Calculated properties

Task: estimate the DFT-r2SCAN result for a substitutional Rh impurity at the Ti site in antiferrodistortive strontium titanium oxide (net spin 2 μB at charge +1 and 1 μB at charge 0) (remark: the carrier changes its orbital on the way; depends on the cell's size; may include a distortion of the host itself; from an extrapolated curve; such barriers missed their lab check, and real ones can be far lower).
Answer: classical activation energy for electron capture at charge +1, from the CC diagram 0.32 eV and hole capture barrier Eb (classical, CCD, initial charge state q = 0) 0.00 eV

Task: estimate the HISS result for the Zn-vacancy pair (Zn(Ga)–V(As)) in zinc-blende gallium(III) arsenide (net spin 1 μB at charge +1 and 0 μB at charge 0, in a metastable form at charge 0) (remark: one charge is never the lowest (negative U); one vibration describes it poorly; such barriers missed their lab check, and real ones can be far lower).
Answer: hole capture barrier Eb (classical, CCD, initial charge state q = 0) 0.09 eV

Q: What does DFT-HSE06 give for a substitutional Li impurity at the Al site in α-aluminium oxide in R-3c, no. 167 (net spin 1 μB at charge +1 and 0 μB at charge 0) (remark: from an extrapolated curve; such barriers missed their lab check, and real ones can be far lower)?
A: The hole capture barrier Eb (classical, CCD, initial charge state q = 0) is 0.04 eV and the Marcus barrier for hole capture in charge state 0 is 0.06 eV.

Q: What does DFT-r2SCAN give for the B-C pair (B(Si)–C(Si)) in β-trisilicon tetranitride (net spin 1 μB at charge 0 and 0 μB at charge -1, in a metastable form at charge 0) (remark: the pair isn't bound at some charges; from an extrapolated curve; such barriers missed their lab check, and real ones can be far lower)?
A: The hole capture barrier Eb (classical, CCD, initial charge state q = -1) is 0.00 eV and the Marcus barrier for hole capture in charge state -1 is 0.01 eV.

Q: What does DFT-r2SCAN give for the Sn-Te pair (Sn(Si)–Te(Si)) in elemental silicon-I (net spin 0 μB at charge +2 and 1 μB at charge +1) (remark: depends on the cell's size; such barriers missed their lab check, and real ones can be far lower)?
A: The hole capture barrier Eb (classical, CCD, initial charge state q = +1) is 0.77 eV and the Marcus barrier for hole capture in charge state +1 is 1.49 eV.

Task: estimate the DFT-r2SCAN result for a substitutional Cl impurity at the O site in C-type yttrium(III) oxide (net spin 1 μB at charge 0 and 2 μB at charge -1) (remark: the carrier changes its orbital on the way; from an extrapolated curve; such barriers missed their lab check, and real ones can be far lower).
Answer: classical activation energy for electron capture at charge 0, from the CC diagram 0.17 eV and Marcus barrier height for electron trapping at the defect with charge 0 0.16 eV

Task: estimate the DFT-HSE06 result for the Ge-Mg pair (Ge(C)–Mg(C)) in C (carbon) in Fd-3m, no. 227 (net spin 0 μB at charge 0 and 1 μB at charge -1) (remark: it has rearranged away from the named sites; the carrier changes its orbital on the way; from an extrapolated curve; such barriers missed their lab check, and real ones can be far lower).
Answer: classical activation energy for electron capture at charge 0, from the CC diagram 0.19 eV

Q: What does DD-r²SCAN give for a vacancy of O next to a vacancy of Zn in wurtzite ZnO in P63mc (net spin 1 μB at charge +1 and 0 μB at charge 0) (remark: the carrier changes its orbital on the way; such barriers missed their lab check, and real ones can be far lower)?
A: The classical activation energy for electron capture at charge +1, from the CC diagram is 0.43 eV, the Marcus barrier height for electron trapping at the defect with charge +1 is 0.68 eV and the Marcus barrier for hole capture in charge state 0 is 0.00 eV.